DFT results

Compound, Symmetry, Theory, Result
Y4O2IBr3, Cm, r2SCAN+D3(BJ), mean bond length at the Br site for 3-fold coordination 2.919 Å; mean bond length at the I site for 3-fold coordination 3.122 Å
Ta2ZnBrCl5, Cm, r2SCAN+D3(BJ), mean bond length at the Br site for 3-fold coordination 2.668 Å; mean bond length at the Cl site for 3-fold coordination 2.506 Å